Computed values

* Cs2PtGeO4 in P4_2/n: HSEsol ΔH_f -1.43 eV atom⁻¹